Simulation summary

1. zinc blende Ge$_{0.5}$Si$_{0.5}$ [F$\bar{4}$3m], chromium interstitial: DD-RSH-CAM (remark: a lower state may be missing; this method missed its lab check) maximum stable charge state, q$_{max}$ 1 e, minimum stable charge state 0.00 e
2. 3C-carborundum, selenium on the carbon site: HSE06 (remark: a further charge may be stable) maximum stable charge state, q$_{max}$ 2 e, minimum stable charge state 0.00 e
3. 2H-WS2 [P63/mmc], interstitial C: DD-RSH-CAM (remark: a lower state may be missing; this method missed its lab check) maximum stable charge state, q$_{max}$ 0.00 e, minimum stable charge state -2 e
4. t-hafnium(IV) oxide, carbon on the oxygen site: DD-RSH-CAM maximum stable charge state, q$_{max}$ 6 e, minimum stable charge state -2 e
5. wurtzite cadmium monosulfide [P6$_3$mc], germanium on the cadmium site: DD-RSH-CAM (remark: a further charge may be stable) maximum stable charge state, q$_{max}$ 2 e, minimum stable charge state 0.00 e
6. ζ-diniobium pentoxide, sulfur on the oxygen site, 8f Wyckoff site, 2 Nb neighbours, mean distance 1.94 Å: HSE06 (remark: a further charge may be stable) maximum stable charge state, q$_{max}$ 6 e, minimum stable charge state 0.00 e
7. ordered Hf$_{0.5}$Zr$_{0.5}$O$_2$ [P$\bar{1}$], indium on the zirconium site, alloy with ordered site occupancies: HSE06 (remark: not checked against measurements) maximum stable charge state, q$_{max}$ 2 e, minimum stable charge state -1 e
8. diarsenic triselenide (As$_2$Se$_3$) [C2/m], fluorine on the selenium site, 4i Wyckoff site, 3 As neighbours, mean distance 2.64 Å: DD-RSH-CAM (remark: this method missed its lab check) maximum stable charge state, q$_{max}$ 1 e, minimum stable charge state -1 e
9. ceria (ceric oxide), zinc on the cerium site: HSE06 maximum stable charge state, q$_{max}$ 4 e, minimum stable charge state -2 e
10. rhombohedral barium metatitanate, arsenic interstitial: HSE06 (remark: a lower state may be missing; this method missed its lab check) maximum stable charge state, q$_{max}$ 5 e, minimum stable charge state -1 e
11. rutile titanium(IV) oxide [P4$_2$/mnm], germanium on the titanium site: r2SCAN with HSE06 band edges (remark: a charge may not be stable) maximum stable charge state, q$_{max}$ 1 e, minimum stable charge state 0.00 e
12. zinc blende ZnSe, silver on the zinc site: DD-RSH-CAM (remark: a further charge may be stable; this method missed its lab check) maximum stable charge state, q$_{max}$ 0.00 e, minimum stable charge state -1 e
13. ZrO2 [Pca21], interstitial H: r2SCAN with HSE06 band edges (remark: a lower state may be missing) maximum stable charge state, q$_{max}$ 1 e, minimum stable charge state -1 e
14. zinc-blende InAs [F-43m], interstitial N: DD-RSH-CAM (remark: a lower state may be missing; this method missed its lab check) maximum stable charge state, q$_{max}$ 1 e, minimum stable charge state 0.00 e
15. B-ditantalum pentoxide, chromium on the tantalum site: DD-RSH-CAM (remark: a further charge may be stable; this method missed its lab check) maximum stable charge state, q$_{max}$ 1 e, minimum stable charge state -2 e
16. Al$_7$BN$_8$ [Cm], hydrogen on the nitrogen site, ordered alloy, Wyckoff position 2a, neighbors: 1 B + 3 Al, mean distance 1.83 Å: HSE06 maximum stable charge state, q$_{max}$ 2 e
17. 3R-MoS2 [R3m], Ti on Mo's site: r2SCAN+rVV10 with HSE06 band edges (remark: a further charge may be stable; this method missed its lab check) maximum stable charge state, q$_{max}$ 0.00 e, minimum stable charge state -2 e
18. alpha-SnO [P4/nmm], Y on Sn's site: DD-RSH-CAM (remark: a further charge may be stable; this method missed its lab check) maximum stable charge state, q$_{max}$ 1 e, minimum stable charge state 0.00 e
19. cubic indium monophosphide [F$\bar{4}$3m], oxygen on the phosphorus site: r2SCAN+rVV10 with HSE06 band edges (remark: this method missed its lab check) maximum stable charge state, q$_{max}$ 1 e, minimum stable charge state -1 e
20. CdI2-type hafnium(IV) sulfide, carbon interstitial: DD-RSH-CAM (remark: a lower state may be missing; a further charge may be stable; this method missed its lab check) maximum stable charge state, q$_{max}$ 4 e, minimum stable charge state -2 e
21. YAl3N4 [Cm], Zn on Y's site, an ordered alloy: r2SCAN with HSE06 band edges (remark: a further charge may be stable; this method missed its lab check) maximum stable charge state, q$_{max}$ 1 e, minimum stable charge state -1 e